Simulation summary

DFT-HSE06 predicts that orthorhombic Mg1 O3 Sn2 [Pmn2_1, no. 31] (+2% biaxial strain in the (001) plane) (remark: doubtful) has a n(589 nm) of 2.606.
DFT-PBEsol gives fluorite-type AuIn2 a lowest q = 0 optical phonon frequency ν_opt (minus sign if imaginary) of 117.2 cm⁻¹.
DFT (LDA) predicts that orthorhombic Co4 Mg1 Sc2 Zn1 [Amm2, no. 38] (remark: doubtful: it includes the strain energy of another functional's geometry) has an E_f of -0.19 eV/atom.
DFT-HSE06 gives trigonal Nb1 Ta1 Zr1 [P3m1, no. 156] a calculated bandgap of 0.00 eV.
DFT-PBEsol gives hexagonal PuSi2 (plutonium disilicide) [P6/mmm, no. 191] (remark: not the ground state) an E_f of -0.63 eV/atom.
optB88-vdW gives trigonal Ba1 Br6 La1 Na1 [P3, no. 143] (remark: doubtful: it includes the strain energy of another functional's geometry) an E_f of -2.62 eV/atom.
DFT-PBEsol predicts that cubic Ca1 Ga1 Li2 [Fm-3m, no. 225] (remark: without LO-TO splitting) has a top zone-centre optical mode of 327 cm⁻¹.
WC gives tetragonal Co1 Cu1 Pt2 [P4/mmm, no. 123] a volume per atom of 13.2 Å³ per atom.
DFT-PBEsol predicts that rhombohedral Cu1 La2 O6 Pd1 [R-3, no. 148] has a density of states within about 0.2 eV of the Fermi energy of 0.497 states/eV per atom.
DFT-PBEsol predicts that AgZnAlSe3 [Cc] has a volume per atom of 23.5 Å³ per atom.
DFT-PBEsol gives rhombohedral Cd2 Mg1 Se5 Sn2 [R-3m, no. 166] (R-3m order with 20% unlike pairs) a density of states within about 0.4 eV of the Fermi energy of 0.087 states/eV per atom and a ΔE relative to the R3m ordered structure (20% unlike pairs) of -0.099 meV atom⁻¹.
DFT-PBEsol predicts that MnNi2 [P21/m] (+1.5% uniaxial strain along [100]) has a density of states within about 0.4 eV of the Fermi energy of 1.280 states/eV per atom, a largest atomic spin magnetic moment of 2.780 μ_B, a strain energy per atom of 1.587 meV atom⁻¹ and a uniaxial stress (tension positive) of 3.216 GPa.
DFT-HSE06 gives monoclinic Ba3 Cu6 Ge2 Si1 [C2/m, no. 12] a calculated bandgap of 0.00 eV.
DFT (LDA) predicts that monoclinic InAsO4 (indium(III) arsenate) [P2_1/c, no. 14] (remark: doubtful: it includes the strain energy of another functional's geometry) has an E_f of -1.64 eV/atom. Experimentally, InAsO4 (phase not stated) has a formation enthalpy of -233.8 kcal/mol (298 K).
DFT-PBEsol predicts that TaNbO4 [Pmn21] (at 10 GPa) has a density of states within about 0.4 eV of the Fermi energy of 0.407 states/eV per atom.
TASK gives orthorhombic Al1 As2 In3 Sb2 [Amm2, no. 38] a calculated Eg^dir of 0.735 eV.